Relaxed structures from a DFT study of the Cd vacancy at the Te core of the 30° Shockley partial in CdTe (F-43m)

They can include metastable forms and reference structures, such as a clean host or a free molecule. Learned potentials proposed many of the starting structures, and made any amorphous part.

The defect in the dipole's cell (Cd287Te288), relaxed in r2SCAN:
575
Lattice="24.8616 -22.7179 1.0841 23.4425 22.7179 -1.3517 0 0 18.5481" pbc="T T T"
Cd 33.161 11.813 -0.662
Cd 17.089 11.752 -0.568
Te 17.125 14.624 -0.552
Te 27.873 7.071 -0.456
Cd 22.445 7.971 -0.459
Cd 30.527 8.031 -0.528
Te 22.469 10.827 -0.49
Te 30.501 10.858 -0.547
Cd 25.137 11.781 -0.487
Te 25.168 14.627 -0.458
Cd 19.815 15.551 -0.473
Cd 27.841 15.589 -0.496
Cd 27.937 4.239 -0.361
Te 19.887 18.408 -0.387
Te 27.896 18.429 -0.407
Cd 22.58 19.372 -0.365
Te 30.869 -0.515 -0.136
Cd 25.476 0.465 -0.149
Cd 33.48 0.508 -0.136
Cd 18.011 0.759 -0.092
Cd 31.099 -3.355 0.103
Te 36.621 -4.21 0.202
Te 17.755 -8.022 0.333
Cd 36.604 -7.101 0.32
Cd 14.827 -3.316 0.266
Cd 12.393 -7.222 0.615
Cd 39.332 -3.39 0.607
Te 9.701 -8.088 0.746
Te 12.285 -4.415 0.764
Cd 7.139 -3.352 0.875
Te 39.598 -0.508 0.914
Te 47.612 -0.499 0.857
Cd 44.961 0.466 0.919
Te 7.29 -0.505 1.082
Cd 4.635 0.494 1.103
Te 4.904 3.322 1.327
Cd 39.958 4.369 1.324
Cd 7.618 4.268 1.356
Te 7.674 7.112 1.437
Te 39.935 7.172 1.406
Cd 10.41 7.967 1.526
Cd 37.234 0.751 1.568
Te 13.153 3.253 1.625
Te 37.256 3.507 1.639
Cd 34.536 8.111 1.632
Te 34.535 10.922 1.649
Cd 13.08 11.778 1.635
Te 15.757 7.023 1.706
Cd 15.896 4.144 1.758
Te 31.898 7.103 1.788
Cd 18.429 7.953 1.792
Te 18.439 10.824 1.764
Te 26.492 10.847 1.831
Cd 21.114 11.761 1.821
Cd 29.158 11.805 1.779
Te 21.153 14.617 1.846
Te 29.165 14.637 1.818
Te 21.246 3.29 1.923
Cd 31.929 4.282 1.87
Te 23.841 7.064 1.869
Cd 26.505 8.009 1.86
Cd 23.832 15.572 1.863
Te 23.898 18.419 1.948
Cd 26.579 19.397 1.923
Te 29.303 3.285 1.964
Cd 23.91 4.225 1.966
Te 26.855 -0.495 2.174
Te 34.867 -0.506 2.195
Cd 13.456 0.462 2.159
Cd 21.487 0.471 2.173
Cd 29.505 0.46 2.165
Te 18.82 -0.516 2.256
Cd 24.415 -18.446 2.442
Te 24.374 -4.259 2.368
Te 32.494 -4.27 2.437
Cd 18.982 -3.359 2.405
Cd 27.045 -3.326 2.365
Te 21.729 -19.421 2.514
Te 24.481 -15.61 2.525
Cd 27.172 -14.662 2.495
Te 27.183 -11.819 2.517
Cd 29.874 -10.889 2.534
Te 21.783 -8.031 2.532
Te 29.853 -8.039 2.488
Cd 24.457 -7.093 2.472
Cd 32.544 -7.135 2.545
Te 16.299 -4.231 2.538
Cd 35.185 -3.378 2.485
Cd 19.179 -14.615 2.619
Te 35.253 -11.876 2.616
Cd 21.828 -10.859 2.561
Cd 16.4 -7.055 2.644
Te 19.147 -11.795 2.656
Te 37.946 -8.056 2.654
Cd 40.645 -7.164 2.847
Cd 13.779 -10.885 2.854
Te 13.761 -8.072 2.925
Te 40.701 -4.29 2.925
Cd 43.416 -3.372 3.017
Cd 8.395 -7.125 3.085
Cd 11.054 -3.295 3.107
Te 8.4 -4.301 3.197
Te 43.606 -0.519 3.226
Cd 40.992 0.507 3.238
Te 3.291 -0.478 3.41
Te 11.121 -0.505 3.431
Cd 8.553 0.582 3.412
Cd 0.637 0.479 3.455
Te 41.193 3.312 3.625
Te 8.963 3.372 3.687
Cd 38.596 8.101 3.741
Cd 11.747 4.216 3.881
Te 11.71 7.069 3.9
Te 35.908 7.202 3.94
Cd 35.858 4.406 3.973
Cd 14.43 7.94 4.024
Te 14.411 10.824 3.971
Cd 33.178 11.848 3.978
Te 19.812 7.073 4.143
Cd 30.534 8.045 4.108
Te 22.472 10.845 4.148
Te 30.518 10.872 4.09
Cd 17.095 11.752 4.079
Te 17.124 14.621 4.086
Cd 27.837 15.596 4.144
Te 17.229 3.311 4.189
Te 33.286 3.314 4.195
Cd 19.908 4.23 4.248
Te 27.88 7.078 4.179
Cd 22.484 7.998 4.187
Cd 25.144 11.79 4.152
Te 25.164 14.633 4.18
Cd 19.814 15.549 4.166
Te 27.878 18.432 4.235
Te 25.296 3.293 4.298
Cd 27.947 4.247 4.276
Te 19.882 18.405 4.251
Cd 22.574 19.37 4.273
Te 14.904 -0.485 4.477
Te 22.857 -0.487 4.487
Te 30.867 -0.512 4.499
Cd 25.51 0.468 4.484
Cd 33.479 0.509 4.501
Cd 17.522 0.53 4.599
Cd 28.427 -18.444 4.734
Te 20.341 -4.26 4.739
Te 28.416 -4.264 4.695
Cd 31.096 -3.351 4.738
Cd 23.006 -3.315 4.676
Te 25.728 -19.405 4.755
Cd 20.436 -18.435 4.838
Te 28.503 -15.602 4.812
Cd 31.207 -14.674 4.845
Cd 23.16 -14.649 4.848
Cd 25.84 -10.874 4.834
Te 25.806 -8.035 4.796
Cd 28.487 -7.108 4.798
Te 36.622 -4.211 4.839
Te 20.477 -15.606 4.927
Te 23.157 -11.815 4.878
Te 31.219 -11.82 4.857
Cd 33.926 -10.926 4.933
Te 33.918 -8.052 4.872
Cd 20.429 -7.085 4.851
Cd 15.015 -3.278 4.915
Cd 17.803 -10.845 4.979
Te 17.757 -8.025 4.95
Cd 36.603 -7.102 4.956
Te 15.133 -11.805 5.158
Cd 39.334 -3.391 5.245
Cd 12.414 -7.108 5.253
Te 9.738 -8.053 5.388
Te 12.4 -4.3 5.362
Cd 7.107 -3.298 5.525
Te 47.597 -0.5 5.499
Te 39.606 -0.509 5.555
Cd 44.949 0.468 5.557
Te 7.219 -0.467 5.679
Cd 4.59 0.512 5.758
Cd 12.538 0.328 5.9
Te 4.889 3.338 5.969
Cd 7.618 4.267 6.023
Cd 39.961 4.363 5.962
Te 39.941 7.165 6.043
Te 7.668 7.115 6.091
Cd 37.24 0.747 6.207
Te 13.046 3.182 6.196
Cd 10.398 7.968 6.247
Te 37.258 3.503 6.277
Cd 34.538 8.116 6.268
Te 34.537 10.926 6.286
Cd 13.077 11.783 6.279
Te 15.737 6.983 6.381
Te 31.9 7.107 6.424
Te 18.43 10.809 6.409
Cd 29.168 11.816 6.414
Cd 15.762 4.096 6.496
Cd 31.931 4.286 6.507
Te 23.86 7.079 6.513
Cd 18.414 7.939 6.463
Cd 26.524 8.021 6.5
Te 26.501 10.858 6.468
Cd 21.107 11.754 6.468
Te 21.146 14.611 6.486
Te 29.175 14.647 6.451
Cd 23.825 15.569 6.503
Te 21.28 3.305 6.588
Te 29.306 3.288 6.603
Cd 23.941 4.242 6.615
Te 23.887 18.416 6.589
Cd 26.567 19.393 6.563
Te 26.861 -0.492 6.819
Te 34.868 -0.506 6.83
Cd 21.522 0.483 6.801
Cd 29.51 0.462 6.805
Te 18.886 -0.478 6.869
Te 24.368 -4.256 7.005
Cd 27.039 -3.325 7.002
Te 21.719 -19.419 7.15
Cd 24.404 -18.442 7.074
Cd 27.168 -14.656 7.131
Te 29.85 -8.034 7.124
Cd 24.454 -7.09 7.112
Te 32.491 -4.266 7.072
Cd 35.184 -3.377 7.121
Cd 18.988 -3.301 7.059
Te 24.478 -15.606 7.161
Te 27.179 -11.813 7.154
Cd 21.828 -10.852 7.201
Cd 29.869 -10.884 7.169
Te 21.778 -8.023 7.172
Cd 32.541 -7.13 7.176
Te 16.352 -4.274 7.22
Cd 19.183 -14.615 7.255
Te 35.251 -11.874 7.269
Te 19.149 -11.796 7.289
Te 37.947 -8.054 7.291
Cd 16.423 -7.08 7.282
Cd 13.775 -10.865 7.483
Te 13.765 -8.055 7.546
Cd 40.646 -7.163 7.487
Te 40.704 -4.29 7.563
Cd 8.4 -7.094 7.714
Cd 43.419 -3.37 7.657
Cd 11.082 -3.229 7.675
Te 8.427 -4.277 7.81
Te 43.615 -0.518 7.875
Cd 41 0.507 7.882
Cd 8.648 0.444 7.973
Te 3.259 -0.482 8.059
Cd 0.613 0.481 8.102
Te 11.229 -0.506 8.184
Te 8.95 3.289 8.322
Te 41.196 3.313 8.266
Cd 38.596 8.099 8.372
Cd 11.741 4.041 8.562
Cd 35.858 4.405 8.608
Te 11.719 6.956 8.551
Te 35.908 7.201 8.575
Te 14.404 10.816 8.606
Cd 33.179 11.856 8.612
Cd 14.402 7.932 8.706
Cd 30.54 8.05 8.747
Te 30.521 10.877 8.726
Cd 17.088 11.748 8.727
Te 17.123 14.619 8.723
Te 17.197 3.248 8.839
Te 33.286 3.314 8.833
Te 19.807 7.061 8.791
Te 27.887 7.084 8.82
Cd 22.477 7.992 8.828
Te 22.474 10.843 8.787
Cd 25.146 11.792 8.788
Te 25.17 14.635 8.815
Cd 19.813 15.55 8.806
Cd 27.843 15.602 8.774
Te 14.889 -0.558 8.904
Te 25.305 3.3 8.947
Cd 19.85 4.209 8.886
Cd 27.954 4.252 8.918
Te 19.886 18.407 8.891
Te 27.896 18.438 8.864
Cd 22.579 19.375 8.918
Te 22.864 -0.478 9.135
Te 30.868 -0.513 9.139
Cd 25.513 0.473 9.132
Cd 33.48 0.508 9.138
Cd 17.465 0.405 9.205
Te 28.412 -4.265 9.332
Cd 23.012 -3.305 9.321
Te 25.71 -19.403 9.389
Cd 28.404 -18.434 9.364
Te 25.804 -8.034 9.435
Cd 28.486 -7.109 9.438
Te 20.348 -4.239 9.391
Cd 31.093 -3.354 9.377
Cd 20.438 -18.431 9.48
Te 28.492 -15.593 9.45
Cd 31.192 -14.656 9.486
Cd 23.163 -14.648 9.489
Te 23.157 -11.813 9.517
Te 31.215 -11.805 9.493
Cd 25.841 -10.875 9.476
Te 33.915 -8.033 9.508
Cd 20.43 -7.063 9.492
Te 36.622 -4.208 9.475
Te 20.478 -15.601 9.57
Cd 17.81 -10.858 9.619
Cd 33.919 -10.901 9.573
Te 17.771 -8.041 9.596
Cd 36.605 -7.098 9.595
Cd 15.05 -3.236 9.592
Te 15.135 -11.808 9.78
Cd 12.421 -7.093 9.876
Cd 39.334 -3.389 9.882
Te 9.743 -8.046 10.014
Te 12.415 -4.299 9.955
Cd 7.129 -3.287 10.137
Te 39.602 -0.507 10.191
Te 47.619 -0.498 10.168
Cd 44.968 0.467 10.208
Te 7.222 -0.457 10.295
Cd 4.592 0.509 10.378
Te 4.869 3.337 10.593
Cd 7.588 4.272 10.601
Cd 39.961 4.369 10.6
Te 7.667 7.119 10.712
Te 39.938 7.171 10.681
Cd 37.237 0.75 10.844
Cd 10.401 7.976 10.846
Te 13.164 3.219 10.905
Te 37.259 3.506 10.914
Cd 34.537 8.113 10.903
Te 34.535 10.923 10.919
Cd 13.08 11.781 10.92
Te 15.757 7.027 11.029
Te 18.442 10.832 11.049
Cd 29.17 11.822 11.048
Cd 31.931 4.285 11.146
Te 31.9 7.106 11.063
Cd 18.425 7.96 11.121
Cd 26.519 8.024 11.136
Te 26.504 10.862 11.104
Cd 21.116 11.769 11.106
Te 21.16 14.625 11.123
Te 29.182 14.655 11.084
Cd 23.839 15.58 11.138
Cd 13.636 0.374 11.19
Te 21.26 3.315 11.222
Te 29.306 3.288 11.245
Cd 15.893 4.134 11.23
Te 23.857 7.084 11.153
Te 23.913 18.426 11.226
Cd 26.595 19.405 11.192
Cd 23.918 4.246 11.252
Cd 21.496 0.497 11.429
Cd 29.511 0.462 11.445
Te 18.86 -0.453 11.534
Te 26.863 -0.491 11.464
Te 34.868 -0.505 11.469
Cd 27.039 -3.324 11.642
Cd 24.412 -18.445 11.722
Te 24.368 -4.254 11.651
Te 32.492 -4.268 11.71
Cd 19.005 -3.266 11.715
Te 21.725 -19.419 11.79
Te 24.481 -15.609 11.803
Cd 27.172 -14.661 11.781
Te 27.183 -11.817 11.795
Cd 21.825 -10.85 11.838
Cd 29.873 -10.888 11.816
Te 21.776 -8.022 11.809
Te 29.851 -8.037 11.763
Cd 24.452 -7.087 11.752
Cd 32.542 -7.132 11.822
Cd 35.183 -3.377 11.757
Cd 19.18 -14.61 11.898
Te 35.251 -11.866 11.891
Te 19.145 -11.79 11.942
Te 37.947 -8.053 11.926
Cd 16.434 -7.108 11.927
Te 16.385 -4.301 11.859
Cd 13.779 -10.891 12.109
Cd 40.645 -7.162 12.124
Te 13.774 -8.082 12.156
Te 40.703 -4.289 12.2
Cd 8.409 -7.092 12.336
Cd 43.418 -3.371 12.295
Cd 11.119 -3.282 12.281
Te 8.444 -4.268 12.433
Te 11.18 -0.477 12.469
Te 43.607 -0.519 12.51
Cd 40.994 0.509 12.516
Cd 8.593 0.579 12.554
Te 3.343 -0.474 12.737
Cd 0.68 0.474 12.762
Te 41.195 3.315 12.903
Te 8.946 3.366 12.92
Cd 38.596 8.104 13.013
Cd 11.74 4.169 13.193
Cd 35.859 4.407 13.246
Te 11.744 7.049 13.158
Te 35.908 7.203 13.211
Te 14.412 10.828 13.244
Cd 33.175 11.846 13.247
Te 19.809 7.067 13.437
Cd 14.485 7.937 13.427
Cd 30.534 8.046 13.384
Te 22.482 10.852 13.423
Te 30.516 10.874 13.362
Cd 17.089 11.759 13.368
Cd 25.15 11.8 13.424
Te 17.128 14.63 13.361
Cd 19.819 15.552 13.444
Cd 27.855 15.609 13.408
Te 33.288 3.314 13.47
Cd 19.74 4.19 13.479
Te 27.881 7.081 13.456
Cd 22.462 8 13.466
Te 25.181 14.645 13.452
Te 19.89 18.409 13.527
Te 27.92 18.45 13.503
Te 25.29 3.298 13.582
Cd 27.939 4.248 13.554
Cd 22.584 19.37 13.55
Te 14.931 -0.505 13.69
Te 17.077 3.458 13.695
Te 22.848 -0.477 13.767
Te 30.868 -0.512 13.78
Cd 25.498 0.472 13.769
Cd 33.48 0.508 13.777
Cd 17.467 0.716 13.756
Te 25.731 -19.406 14.033
Cd 28.43 -18.449 14.014
Te 28.416 -4.265 13.969
Te 20.344 -4.249 14.041
Cd 31.097 -3.351 14.013
Cd 23.006 -3.3 13.964
Cd 20.438 -18.434 14.117
Te 28.507 -15.607 14.095
Cd 31.213 -14.68 14.128
Cd 23.16 -14.65 14.125
Te 31.224 -11.824 14.134
Cd 25.84 -10.875 14.112
Te 33.918 -8.052 14.146
Te 25.806 -8.035 14.071
Cd 20.427 -7.073 14.13
Cd 28.487 -7.108 14.075
Te 36.621 -4.21 14.111
Te 20.476 -15.604 14.207
Te 23.157 -11.816 14.15
Cd 33.932 -10.928 14.217
Cd 36.602 -7.101 14.23
Cd 15.053 -3.258 14.15
Cd 17.802 -10.843 14.271
Te 17.758 -8.022 14.269
Te 15.13 -11.802 14.424
Cd 12.428 -7.16 14.48
Te 12.443 -4.353 14.539
Cd 39.332 -3.39 14.518
Te 9.737 -8.053 14.645
Cd 7.157 -3.307 14.765
Te 39.599 -0.508 14.826
Te 47.611 -0.501 14.786
Cd 12.494 0.546 14.802
Cd 44.961 0.468 14.836
Te 7.449 -0.465 14.989
Cd 4.755 0.475 15.048
Te 4.916 3.316 15.242
Cd 39.96 4.369 15.238
Cd 7.63 4.256 15.255
Te 39.936 7.172 15.32
Te 13.176 3.193 15.374
Te 7.689 7.102 15.365
Cd 37.236 0.751 15.481
Cd 10.436 7.94 15.494
Cd 34.537 8.113 15.538
Cd 13.084 11.787 15.548
Te 37.258 3.507 15.552
Te 15.738 6.777 15.636
Te 34.536 10.925 15.556
Te 31.899 7.105 15.698
Cd 18.272 7.923 15.703
Te 18.436 10.805 15.679
Te 26.498 10.854 15.741
Cd 21.104 11.752 15.739
Cd 29.163 11.812 15.685
Te 29.175 14.647 15.723
Te 21.222 3.31 15.843
Cd 31.929 4.283 15.78
Te 23.849 7.068 15.784
Cd 26.508 8.014 15.773
Te 21.156 14.613 15.76
Cd 23.834 15.57 15.774
Cd 26.59 19.393 15.83
Te 29.304 3.286 15.877
Cd 23.879 4.225 15.883
Te 23.909 18.418 15.861
Cd 21.458 0.496 16.047
Te 18.805 -0.488 16.072
Te 26.854 -0.493 16.1
Te 34.869 -0.507 16.106
Cd 29.503 0.46 16.083
Te 24.375 -4.257 16.283
Te 32.493 -4.269 16.345
Cd 27.045 -3.324 16.278
Te 21.728 -19.42 16.426
Cd 24.415 -18.447 16.355
Te 24.48 -15.611 16.437
Cd 27.17 -14.661 16.41
Te 27.183 -11.819 16.429
Cd 29.874 -10.889 16.444
Te 21.783 -8.031 16.442
Te 29.853 -8.038 16.397
Cd 24.457 -7.09 16.388
Cd 35.185 -3.379 16.395
Cd 18.986 -3.301 16.359
Cd 19.18 -14.615 16.534
Te 35.261 -11.89 16.541
Cd 21.829 -10.859 16.474
Cd 32.544 -7.133 16.451
Te 16.311 -4.219 16.531
Te 19.147 -11.795 16.577
Te 37.946 -8.048 16.564
Cd 16.405 -7.039 16.581
Cd 13.778 -10.873 16.753
Te 13.756 -8.059 16.812
Cd 40.645 -7.16 16.759
Te 40.703 -4.287 16.836
Cd 11.162 -3.513 16.902
Cd 43.418 -3.37 16.929
Cd 8.405 -7.119 16.977
Te 8.441 -4.287 17.076
Te 43.606 -0.518 17.141
Te 11.534 -0.691 17.201
Cd 40.992 0.508 17.151
Te 3.325 -0.483 17.317
Cd 0.665 0.479 17.367
Cd 8.527 0.617 17.391
Te 41.195 3.313 17.539
Te 9.018 3.348 17.594
Cd 38.593 8.107 17.65
Cd 11.87 4.04 17.668
Te 11.756 6.95 17.811
Te 35.906 7.205 17.849
Cd 14.474 7.935 17.818
Te 17.098 3.271 17.932
Cd 35.856 4.409 17.882
Te 14.407 10.823 17.878
Te 19.78 7.045 18.023
Te 33.286 3.314 18.106
Cd 19.747 4.19 18.147
Te 14.16 -0.574 18.177
Te 25.286 3.29 18.205
Te 22.818 -0.478 18.393
Cd 28.435 -18.452 18.641
Te 28.418 -4.267 18.606
Cd 23.021 -3.298 18.593
Te 25.735 -19.405 18.667
Te 28.502 -15.609 18.723
Cd 31.201 -14.668 18.749
Cd 25.843 -10.878 18.747
Te 25.81 -8.038 18.707
Cd 28.491 -7.111 18.711
Te 20.361 -4.267 18.654
Cd 20.439 -18.436 18.753
Te 20.478 -15.607 18.842
Cd 23.162 -14.652 18.761
Te 23.16 -11.818 18.788
Te 31.221 -11.816 18.767
Cd 33.927 -10.912 18.836
Te 33.917 -8.042 18.782
Cd 20.432 -7.096 18.761
Cd 17.799 -10.845 18.898
Te 15.126 -11.798 19.063
